Computed values

W2V3 intermetallic (space group Fmmm) by PBEsol (remark: without LO-TO splitting) => highest-frequency Γ mode without LO–TO splitting 272 cm⁻¹
Cs3ClBr2 (space group P-3m1) by WC => me* 0.39 m0
CuAgCdSnSSe3 (space group P1) by HSE06 => me* 0.10 m0
WRu2Ir intermetallic (space group Cmcm) by PBEsol => elastic-constant Debye temperature TD 486.7 K
Cs2BiF6 (cesium bismuth fluoride) (space group P-3m1) by HSE06 => cell volume per atom 21.4 Å^3/atom
Ta2WNb2 (space group I4mm) by r²SCAN => c-axis resistivity–mean free path product 6.369 10⁻¹⁶ Ω m²
Rb3CuI2 (rubidium copper iodide) (space group Immm), (001) biaxial strain, ε = +1.5% by LDA => E(ε) − E(0) 1.289 meV atom⁻¹, mean in-plane stress σ∥ (positive = tensile) 0.310 GPa
Ta3ZrTi2N6 (tantalum zirconium titanium nitride) (space group P4/mmm) by PET-OMat-S (machine-learned potential) => bulk modulus B 284 GPa
SrLa2Al2 intermetallic (space group Cmmm) by r2SCAN+SOC (remark: doubtful: it includes the strain energy of another functional's geometry) => formation enthalpy -0.29 eV/atom
MgLuAlO4 (magnesium lutetium aluminum oxide) (space group Imma), -1% [010] uniaxial strain by PBEsol (remark: without LO-TO splitting) => highest-frequency Γ mode without LO–TO splitting 658 cm⁻¹
Ag2Cu3Al2 intermetallic (space group C2/m), -3% [001] uniaxial strain by vdW-DF => cell volume per atom 15.3 Å^3/atom
MoTeS4 (space group P2/m) by r2SCAN+rVV10 => lowest q = 0 optical phonon frequency ν_opt (minus sign if imaginary) 83.90 cm⁻¹
orthorhombic strontium zirconium oxide (space group Pnma) by HSE06 => calculated bandgap 5.32 eV
ordered Mg0.75Cd0.25O (space group P3m1) by PBEsol => elastic-constant Debye temperature TD 429.2 K
Ag3SO4F (space group P-43m), at a pressure of 8 GPa by r²SCAN => calculated Eg (direct) 2.339 eV
L12 NbRh3, (111) biaxial strain, ε = -3% by HSE06 => electronic DOS in a window of about ±0.2 eV centered on the Fermi energy 0.349 states/eV per atom, Fermi-surface average of vF 7.193 10⁵ m/s, E(ε) − E(0) 57.24 meV atom⁻¹, mean in-plane stress σ∥ (positive = tensile) -22.88 GPa
NaLaSSe (space group R3m) by PET-OMat-S (machine-learned potential) => polycrystalline shear modulus in the Voigt-Reuss-Hill approximation 20.15 GPa, aggregate Young's modulus Y (VRH) 50.59 GPa, elastic stiffness c11 77.78 GPa, elastic stiffness c12 24.45 GPa, elastic stiffness c13 19.04 GPa, elastic stiffness c33 43.57 GPa
AlLaZnIn2 intermetallic (space group I4mm) by vdW-DF3-opt1 => formation enthalpy -0.39 eV/atom
BaMgB2O5 (space group C2) by r²SCAN (remark: without LO-TO splitting) => highest-frequency Γ mode without LO–TO splitting 1377 cm⁻¹
LaLuCu2O2Se2 (space group P4mm), +2% biaxial strain in the (100) plane, other dimensions held by r²SCAN (remark: doubtful) => static relative permittivity 27.4
V4AuAlC2 (vanadium gold aluminum carbide) (space group P-6m2) by PET-OMat-S (machine-learned potential) (remark: without LO-TO splitting) => highest-frequency Γ mode without LO–TO splitting 689 cm⁻¹
CaPdAl6 intermetallic (space group P4/mmm), (001) biaxial strain, ε = -1.6% by r²SCAN (remark: without LO-TO splitting) => highest-frequency Γ mode without LO–TO splitting 398 cm⁻¹
HfPbGe2O8 (space group C2/m) by PBEsol => bulk modulus B 202 GPa
GaTaO4 (space group F-43m) by PBEsol (remark: doubtful) => reciprocal of the direction-averaged inverse hole effective mass 3.515 m0